Computed values

According to r2SCAN+rVV10, N<sub>4</sub>SSr<sub>8</sub> [#216] has a bulk modulus of 43 GPa.

At the DFT (r2SCAN) level, η-Mn3N2 [I4/mmm] shows a bulk modulus of 138 GPa.

According to DFT (r2SCAN), InTi<sub>2</sub>Zn [#123] has a bulk modulus of 105 GPa.

At the DFT (r2SCAN) level, BiLi<sub>5</sub>O<sub>5</sub> [#12] shows a bulk modulus of 89 GPa.